Ta4RuCo7 (space group P2/m), +1.2% biaxial strain in the (001) plane / DFT (PBEsol) / magnetic moment: 0.21 Bohr magnetons per atom